Computed values

* a-SiO₂, surface OH number density = 4.1 per nm², etch step (*O)2Si(OH)2 + HF(g) + HF(g) → (*O)2SiF(OH) + HF(g) + H2O(g) (HF replacing OH, with a second HF as the proton's relay), starting geometry around one Si atom: Si-O bonds of 1.60, 1.63, 1.64 and 1.64 Å, in a cell of 1.45 nm²: ωB97M-V//r2SCAN+rVV10 (remark: not checked against measurements; one patch of a glass that a learned potential made; one site of one small amorphous model; the surface is metastable, as it has a lower form) E_coads of both molecules before reaction (negative if bound) -1.13 eV, energy change of reaction, separated reactants to products after desorption -0.21 eV, ΔE_rxn (separated reactants → separated products, most favourable site found) -0.29 eV, ΔE_rxn (separated reactants → adsorbed products, before desorption) -1.03 eV, desorption energy of the two gaseous products together 0.82 eV
* amorphous Si₃N₄ surface with 4.3 F/nm² and 4.3 NH/nm², etch step (*N)SiF3 + HF(g) + H2O(g) → *NH + H2O(g) + SiF4(g) (HF breaking the last Si-N back bond, with H2O as the proton's relay; once the site has reacted with 2 HF), Si site with initial Si-F bond lengths of 1.57, 1.57 and 1.58 Å and Si-N of 1.68 Å, cleavage of the 1.68 Å bond, 1.16 nm² surface cell: RPBE//r2SCAN+rVV10 (remark: not checked against measurements; one patch of a glass that a learned potential made; one site of one small amorphous model; the reference surface relaxed to a lower form; the surface is metastable, as it has a lower form) E_coads (both molecules before reaction, negative when bound) -0.50 eV